DFT results

La₂ZnSi (No. 26) by MACE-MPA-0 (machine-learned potential) → ΔHf -0.53 eV atom⁻¹
Ti6AuTe2 (P-62m) by AM05 → ΔHf -0.45 eV atom⁻¹
SnSi4C5 (R3m) by PET-OMat-S+D3(BJ) (machine-learned potential) → ΔHf 0.00 eV atom⁻¹
ZrVRu₂ (No. 123) by MACE-MPA-0 (machine-learned potential) → ΔHf -0.34 eV atom⁻¹
As₂CuO₄ (No. 130) by GGA-PBEsol (remark: not the ground state) → ΔHf -1.00 eV atom⁻¹
ordered In₀.₂₅Ga₀.₅Al₀.₂₅As (No. 12) by DFT-LDA → ΔHf -0.06 eV atom⁻¹
OsP₄ (No. 20) by DFT-LDA (remark: doubtful: it includes the strain energy of another functional's geometry) → ΔHf -0.44 eV atom⁻¹
ordered TaSe₀.₇₅S₁.₂₅ (No. 156) by mBEEF (remark: doubtful: it includes the strain energy of another functional's geometry) → ΔHf -0.89 eV atom⁻¹
CuGaC4P4 (P-43m) by DFT-LDA → ΔHf 1.31 eV atom⁻¹
Cs₂LiInI₄ (No. 10) by r2SCAN+rVV10 → ΔHf -1.48 eV atom⁻¹
YScP₂ (No. 166) by SCAN+rVV10 → ΔHf -1.77 eV atom⁻¹
CaYAgGa (No. 216) by HSE06 hybrid DFT (remark: doubtful: it includes the strain energy of another functional's geometry) → ΔHf -0.45 eV atom⁻¹
Ga₂Te₂S (No. 9) by r2SCAN+D3(BJ) (remark: doubtful: it includes the strain energy of another functional's geometry) → ΔHf -0.55 eV atom⁻¹
ordered Hf₀.₅Zr₀.₅Se₂ (No. 12) by DFT-LDA (remark: doubtful: it includes the strain energy of another functional's geometry) → ΔHf -1.32 eV atom⁻¹
HfPtPd₂ (No. 123) by GGA-PBEsol → ΔHf -0.97 eV atom⁻¹
Rb2CsIrCl6 (I4/m) by GGA-PBEsol → ΔHf -1.44 eV atom⁻¹
PdAlSn (No. 216) by r2SCAN meta-GGA → ΔHf -0.49 eV atom⁻¹
CsCd₂GaSe₄ (No. 121) by SevenNet-0 (machine-learned potential) → ΔHf -0.72 eV atom⁻¹
RbNaTeBr₆ (No. 149) by DFT-LDA (remark: doubtful: it relaxed to a cell whose proportions differ from the given one's by over 8%) → ΔHf -1.24 eV atom⁻¹
BaCa₂Bi₂ (No. 164) by GGA-PBEsol → ΔHf -0.94 eV atom⁻¹
Ag₂Si (No. 129) by LAK → ΔHf 0.46 eV atom⁻¹
BaHfN₂ (No. 129) by GGA-PBEsol → ΔHf -1.51 eV atom⁻¹
Pb₄SnTe₅ (No. 166) by DFT-LDA → ΔHf -0.34 eV atom⁻¹
Cd3Zn2Se2Te3 (Imm2) by r2SCAN+D3(BJ)-ATM+SOC (remark: doubtful: it includes the strain energy of another functional's geometry) → ΔHf -0.60 eV atom⁻¹